Calculated properties

| Crystal | Symmetry | System | Functional | Remark | Result |
|---|---|---|---|---|---|
| CuLaGe$_{3}$ | I4mm, #107 | - | r2SCAN | - | basal-plane resistivity due to electron-phonon scattering at room temperature 15.53 μΩ·cm; phonon-limited resistivity along the c axis at room temperature 88.75 μΩ·cm; λ$_{ep}$ 0.587; electronic mean free path at room temperature 6.601 nm |
| Al$_{2}$In$_{4}$N$_{5}$As | P3m1, #156 | - | PET-MAD-S 1.6 (machine-learned potential) | - | average volume per atom 15.6 Å³ per atom |
| SnHfSiGeO7 | P1 | -3.6% uniaxial strain along [001] | sX-LDA | - | computed E$_{g}$^dir 3.857 eV |
| Al$_{2}$Ga$_{4}$BP$_{7}$ | R3m, #160 | - | PBEsol | - | hole effective mass m$_{h}$* harmonically averaged over directions 0.261 m₀; VRH shear modulus G 52.60 GPa; aggregate Young's modulus Y (VRH) 132.3 GPa; elastic stiffness c11 162.8 GPa; elastic stiffness c12 56.05 GPa |
| Mg$_{2}$CaS$_{3}$ | P$\bar{3}$m1, #164 | - | r2SCAN | - | electron effective mass 0.49 m₀ |
| 2H-tungsten diselenide | - | -3% [11$\bar{2}$0] uniaxial strain | rev-vdW-DF2 | - | energy relative to the unstrained structure 11.74 meV atom⁻¹; axial stress under uniaxial loading (tensile positive) -6.240 GPa |
| Be$_{4}$Te$_{3}$O | P$\bar{4}$3m, #215 | - | LDA | - | incompressibility 82 GPa |
| Cd2Be4S5Se | R3m | - | PBE0 | - | computed E$_{g}$^dir 3.632 eV; VRH shear modulus G 38.24 GPa; aggregate Young's modulus Y (VRH) 98.21 GPa; elastic stiffness c11 119.8 GPa; elastic stiffness c12 45.35 GPa; elastic stiffness c13 44.27 GPa |
| Pd$_{2}$Ta$_{3}$ | I4/mmm, #139 | +2% (001) biaxial strain, out-of-plane dimension fixed | r2SCAN-L | - | computed band-gap energy 0.00 eV |
| In$_{2}$CsRbSe$_{4}$ | P$\bar{6}$m2, #187 | - | TM | - | E$_{f}$ -0.90 eV atom⁻¹ |
| Nb$_{2}$Se$_{5}$ | C2/c, #15 | - | HSE06 | - | average volume per atom 25.1 Å³ per atom |
| dimanganese nitride (Mn$_{2}$N) | P6$_{3}$/mmc, #194 | - | HISS | - | density of states N(E) averaged over approximately E$_{F}$ ± 0.2 eV 0.304 states/eV per atom; VRH shear modulus G 208.6 GPa; aggregate Young's modulus Y (VRH) 501.1 GPa; elastic stiffness c11 542.9 GPa; elastic stiffness c12 145.4 GPa; elastic stiffness c13 98.91 GPa |
| CaSrSb$_{4}$ | P$\bar{1}$, #2 | (001) biaxial strain, ε = -0.5% | AM05 | - | density of states N(E) averaged over approximately E$_{F}$ ± 0.4 eV 0.318 states/eV per atom |
| SbPTeSe$_{2}$ | Cm, #8 | constrained to the SbAsTeSe$_{2}$ lattice | r2SCAN+D3(BJ) | - | min. optical phonon freq. at Γ (imag. as negative) -118.6 cm-1 |
| B7PSb6 | I-4m2 | - | rev-vdW-DF2 | doubtful: it includes the strain energy of another functional's geometry | E$_{f}$ 0.34 eV atom⁻¹ |
| SnAg$_{5}$ | R32, #155 | - | r2SCAN+D3(BJ)-ATM | - | average volume per atom 18.0 Å³ per atom |